Computed values

compound, symmetry, system, functional, remark, result
polar orthorhombic (Pca21) HfO2, -, "(001) film at -3% biaxial strain, single domain, axis 1 the long one and 3 along the polarization as counted from fluorite", r2SCAN+rVV10, -, clamped-ion piezoelectric constant e33 0.69 C/m²; internal-strain contribution to the piezoelectric constant e33 -1.20 C/m²; clamped-ion elastic constant C33 480 GPa
gas-phase dissociation MoCl3(NCMe)2 → MoCl2(NCMe)2 + Cl, -, NCMe: acetonitrile, B2GP-PLYP-D3(BJ)//ωB97X-D3(BJ), not checked against measurements, bond dissociation energy at 0 K 3.45 eV
low-density a-InGaZnO4 (ρ = 5.24 g/cm³), -, "Zn atom (bonded to 4 O; 2.70 Å from the defect) at interstitial H (charge -1; as a hydroxyl; nearest metals Zn at 2.7 Å, In at 2.8 Å, Ga at 2.8 Å, In at 3.0 Å and Zn at 3.1 Å)", HSE06 on r2SCAN geometries, "such values missed their lab check; a learned potential made the glass; metals trap two of the electrons, and in HSE06 such forms are almost never as stable as charge +1; includes a lasting rearrangement of the glass", C_Q (e²qQ/h) of ⁶⁷Zn 27.6 MHz
BH-covered W(110), -, slab area 1.14 × 10⁻¹⁴ cm² per cell, r2SCAN+rVV10//rev-vdW-DF2, lies above a mixture of thinner and denser layers in rev-vdW-DF2, "adlayer formation energy per adsorbate at 2.6/nm², with gaseous BH3 and H2 as reference states -2.28 eV; adlayer formation energy per adsorbate at 10.5/nm², with gaseous BH3 and H2 as reference states -2.16 eV"
alpha-quartz SiO2, P3221, "vacancy of Si next to interstitial H, charge -2, spin 1/2, about C1 symmetry, nucleus: O with 2 Si at 1.58 to 1.87 Å, 2.3 Å from the atom with the most spin", HSE06, -, isotropic hyperfine interaction with the oxygen-17 nucleus -61.7 MHz; electron–nuclear dipolar coupling constant T for ¹⁷O (A∥ = A_iso + 2T) -12.2 MHz; ¹⁷O quadrupole coupling constant -5.75 MHz; asymmetry parameter η 0.19; local spin population from Voronoi analysis 0.070 electrons; net s-electron spin within the atom's projector augmented-wave sphere 0.008 electrons
reaction Ru(EtCp)* → Ru(cyclo[C(CHCH3)CHCHCHCH])* + H* on Ru(10-11), -, -, rev-vdW-DF2, -, "C–H distance in the transition state, breaking bond 1.57 Å; absolute value of the transition-state imaginary frequency, frozen slab 893 cm-1; net QTAIM charge on the adsorbate in the transition state -0.08 e; ZPE correction to the forward barrier -0.17 eV"
elementary step CH3CH2CH2CH3* → CH3CH2CH2CH2* + H* at the Co/Si-terminated (100) surface of CoSi, -, -, harmonic transition-state theory on r2SCAN+rVV10//rev-vdW-DF2, "the same calculation in rev-vdW-DF2 missed its lab check on barriers; the barrier may be too low, as DFT didn't follow the whole path; the slab's lower magnetic state isn't used", "200 °C forward rate constant, log10(k/s⁻¹) 5.1; 300 °C forward rate constant, log10(k/s⁻¹) 6.3; 400 °C forward rate constant, log10(k/s⁻¹) 7.2; log10 of the reverse rate constant in s⁻¹ at 300 °C, per site at unit coverages 6.2; log10 of the reaction probability per incident gas molecule at 300 °C -4.1"
gas-phase reaction WMe6 → WMe5 + Me, -, -, a collision-limit estimate on ωB97M-V//PBE0-D3(BJ), not checked against measurements, log10 of an upper bound on the high-pressure rate constant in s⁻¹ at 200 °C 3.1; log10 of an upper bound on the high-pressure rate constant in s⁻¹ at 300 °C 5.9; log10 of an upper bound on the high-pressure rate constant in s⁻¹ at 400 °C 7.9
AuAl2, Fm-3m, "Cl trapped at a vacancy of Au, Cl next to 8 Al, including the vacancy's formation, Cl taken from Cl2 gas, removed Au referred to the pure element", RPBE on rescaled r2SCAN geometries, "not checked against measurements; it has a very soft mode at the vacancy, so its vibrations are rough", energy of solution corrected for zero-point vibrations using r2SCAN frequencies 2.81 eV
the gas-phase dissociative ionization e⁻ + BCl(NEt2) → B(NEt2) + Cl⁺ + 2 e⁻, -, -, B2GP-PLYP-D3(BJ)//ωB97X-D3(BJ), not checked against measurements, thermochemical threshold Eth(0 K) 16.68 eV
(2×4) mixed-dimer phase of the bare InP(001) surface, -, "neutral Si atom on P's site, slab model with a 2.77 nm² lateral cell", rev-vdW-DF2//r2SCAN+rVV10, r2SCAN+rVV10 missed its lab check; a carrier lies partly on the slab's underside, segregation energy from the seventh atomic layer to the top atomic layer (negative if favourable) -0.20 eV; segregation energy from the seventh atomic layer to the third atomic layer (negative if favourable) -0.22 eV; segregation energy from the seventh atomic layer to the fifth atomic layer (negative if favourable) -0.11 eV
gas-phase oxidative addition of SiH4 to RhH(CO)3 to form RhH2(SiH3)(CO)3, -, -, r2SCAN-D4//ωB97X-D3(BJ), the same calculation in ωB97M-V missed its lab check on transition metals' reaction enthalpies, enthalpy of reaction at 298 K -64.4 kJ/mol
the gas-phase reaction HN(CH3)2 → CH3NCH2 + H2, -, -, r2SCAN+rVV10//PBE0-D3(BJ), not checked against measurements, reaction enthalpy at 298 K 102.7 kJ/mol
"m-ZrO2 (001) slab in vacuum (P21/c, 6 cation layers)", -, adsorbate density 1 HF/27 Å² on each face, LDA on r2SCAN+rVV10 geometries, not checked against measurements, "specific surface energy (mean of both faces, relative to the crystal and free HF at 0 K) 0.13 J/m2; relative energy ΔE taking the bulk m-phase (P21/c) and isolated HF at 0 K as zero 37.2 meV per cation; E_ads per HF on the clean slab (negative if exothermic) -2.859 eV"
the gas-phase dissociative ionization e⁻ + GeMe2(SiH3) → GeMe2 + SiH3⁺ + 2 e⁻, -, -, ωB97M-V//ωB97X-D3(BJ), not checked against measurements; a structure keeps a stray imaginary mode, thermochemical threshold Eth(0 K) 9.84 eV
"amorphous Si3N4 (NH2: 4.3 nm⁻², NH: 4.3 nm⁻²)", -, "F atom (in C4F5; bonded to C; F-C 1.31 Å; one of 2 alike) of reacted hexafluorobutadiene (split into C4F5 (on N) and F (on Si)), adsorption density 0.86 nm⁻²", r2SCAN ΔSCF on r2SCAN+rVV10 geometries, "not checked against measurements; one small patch, and a learned potential made the glass; the surface is metastable, as it has a lower form; other products may be lower", "F 1s core-level shift relative to F bonded to C in gas-phase C4F6 (heavy-atom neighbor at 1.31 Å) -2.28 eV; initial-state part of the F 1s shift (relative to F bonded to C in gaseous C4F6, 1.31 Å from its heavy neighbour) -1.27 eV; final-state (screening) part of the F 1s shift (relative to F bonded to C in gaseous C4F6, 1.31 Å from its heavy neighbour) -1.01 eV"
gaseous Fe(CO)4(CNMe), -, name: tetracarbonyl(methyl isocyanide)iron, ωB97M-V//ωB97X-D3(BJ), -, Fe 3d AO contribution to the ionized MO (vertical ionization) 59 %; C 2p AO contribution to the ionized MO (vertical ionization) 19 %; O 2p AO contribution to the ionized MO (vertical ionization) 13 %; rms radius of the hole orbital for vertical ionization 1.6 Å
single Fe atom adsorbed on graphene, -, -, PBEsol, the same calculation in r2SCAN+rVV10 missed its lab check on metal adatoms; functionals disagree on its spin, adsorption energy relative to the free atom (negative = bound) -1.449 eV
"dangling bond on a silicon atom with two Si and one O nearest neighbors, in the vicinity of the HfO2/Si(001) interface", -, "0.6 Å into the Si from interface 2, the lower (001) face of Si against HfO2, total charge 0, reaction: Si• + H2 → Si-H + H", r2SCAN + harmonic transition-state theory, "one path at one site in one model; the released atom ends up bonded, not free; only H's modes are counted; no tunnelling; the same calculation in HSE06 missed its lab check", "deuterium kinetic isotope effect (kH/kD) on the forward rate constant at 125 °C 5.3; deuterium kinetic isotope effect (kH/kD) on the forward rate constant at 400 °C 3.0; reverse-rate isotope ratio, H over D, at T = 125 °C 3.1; reverse-rate isotope ratio, H over D, at T = 400 °C 2.0"
amorphous phase of In-Ga-Zn-O with 5:1:3 cation stoichiometry, -, "O atom (neighbours Ga at 1.87 Å (which has 3 O), In at 2.14 Å (6 O), In at 2.32 Å (5 O); 3.74 Å from the defect) at an O vacancy holding one H (charge -1; as H on metal; the missing O was bonded to 1 Ga and 2 Zn; nearest metals Zn at 2.0 Å, Zn at 2.0 Å, Ga at 2.1 Å, In at 2.6 Å and Ga at 3.3 Å)", r2SCAN ΔSCF, "not checked against measurements; a learned potential made the glass; metals trap two of the electrons, and in HSE06 such forms are almost never as stable as charge +1; without the cell's charged background, about 0.2 eV higher per unit of positive charge", oxygen 1s core-level binding energy minus its mean value in the film without defects -0.44 eV
B at the coincidence interface of Cu(111) with bcc Ta(110), -, "most stable interstitial site, one solute atom per 0.78 nm², matched at 14:10 surface cells, rotated by 10.2°, Ta strained by 3.1% and -2.7%", r2SCAN, "not checked against measurements; an idealized interface, with no sites tried inside the Ta", E_seg relative to an interstitial site in bulk Cu (negative if bound) -1.88 eV
amorphous phase of In-Ga-Zn-O with 1:3:2 cation stoichiometry, -, "O atom (bonded to 1 Ga and 3 Zn; to 1 Ga and 2 Zn without the defect; 3.77 Å from the defect) at an O vacancy (charge 0; the missing O was bonded to 1 Ga and 3 Zn; nearest metals Zn at 1.4 Å, Ga at 1.6 Å, Zn at 2.0 Å, Zn at 2.0 Å and Ga at 3.1 Å)", r2SCAN, not checked against measurements; a learned potential made the glass; with the core hole its sign may differ, "O 1s binding energy shift in the initial-state approximation, relative to the O mean in the pristine film -0.14 eV; initial-state ΔBE(O 1s) vs. the same atom without the defect 0.14 eV"
oxygen vacancy (V_O) in amorphous indium gallium oxide with In:Ga = 1:1, -, sample-averaged, HISS, a learned potential made the glass; not checked against measurements, energy separation EC − ET for the +2/0 transition between the lowest-energy sites of the two charge states 0.03 eV
one Pd atom on suspended single-layer 1H-WSe2 with a pair of neighbouring V_Se in the upper face, -, "adsorption from the upper side, relaxed", r2SCAN+rVV10, -, "Bader effective charge of Pd, positive for electron loss -0.30 e; μ_Pd (Hirshfeld) 0.00 μ_B; net magnetic moment (spin) 0 μ_B; d_min(Pd–W) 2.62 Å"
OH-terminated a-WO3 (4.1 OH/nm²) as a model for tungsten native oxide, -, "reaction O-H* + Si(nPr)(OMe)3 → O-Si(nPr)(OMe)2* + MeOH (Si(nPr)(OMe)3 = trimethoxy(propyl)silane), at a gas pressure of 10 Pa, in a 1.46 nm² simulation cell", transition-state theory on rev-vdW-DF2//r2SCAN+rVV10, this method missed its lab check on sticking probabilities; a higher saddle may lie on the way; an upper limit; no saddle was found; one patch of a glass that a learned potential made, "log10 of net reaction events per site per second at 150 °C, disregarding competing reactions 4.3; log10 of net reaction events per site per second at 250 °C, disregarding competing reactions 4.3; log10 of net reaction events per site per second at 350 °C, disregarding competing reactions 4.2; log10 of net reaction events per site per second at 450 °C, disregarding competing reactions 4.2"
gaseous RhBr3, -, name: rhodium tribromide, ωB97M-V//ωB97X-D3(BJ), a ground state's spin is unsure; the ion may have a lower form, change in cation energy upon geometry optimization from the neutral structure 0.01 eV
the reaction NbBr5(g) + 9/2 SiH3CH3(g) → NbSi2(s) + 5/2 SiBr2(g) + 27/4 H2(g) + 9/2 CH3(g), -, -, r2SCAN+rVV10//rev-vdW-DF2, "this method missed its lab check, putting depositions too far uphill", "electronic contribution to the reaction energy 11.39 eV; thermodynamic driving force as ΔG of reaction at 200 °C, each gas at 1 bar 5.42 eV; thermodynamic driving force as ΔG of reaction at 300 °C, each gas at 1 bar 4.34 eV; thermodynamic driving force as ΔG of reaction at 400 °C, each gas at 1 bar 3.26 eV"
B2 RuSi, -, at the r2SCAN equilibrium geometry, PBEsol, -, Sharvin conductance per unit area through the (001) plane 0.453 ×10¹⁵ S/m²; Sharvin conductance per unit area through the (110) plane 0.449 ×10¹⁵ S/m²; Sharvin conductance per unit area through the (111) plane 0.453 ×10¹⁵ S/m²
CCHCO adsorbed on the Mo(110) surface, -, -, RPBE//rev-vdW-DF2, the same calculation in rev-vdW-DF2 missed its lab check, "ΔE_form with CH4, H2O and H2 gases as the energy reference 3.73 eV"
gas-phase reaction SiH3(NCO) → SiH2 + HNCO, -, -, ωB97M(2)//PBE0-D3(BJ), not checked against measurements, reaction enthalpy at 298 K 310.3 kJ/mol
gaseous WFCl4⁻, -, "triplet, anion of: tetrachlorofluorotungsten", B2GP-PLYP-D3(BJ)//ωB97X-D3(BJ), "the singlet is spin-contaminated, so the true gap is probably about twice this", "singlet–triplet splitting ΔEST (singlet minus triplet, no ZPE) 0.31 eV"
gas-phase reaction Al(N(CH3)2)(C2H5)2 → AlH(N(CH3)2)(C2H5) + C2H4, -, -, transition-state theory on ωB97M-V//PBE0-D3(BJ) with Lindemann falloff, this method missed its lab check on main-group rates, "log10 k(T, p) in s⁻¹ for T = 300 °C, p = 100 Pa, bath gas N2 -2.0"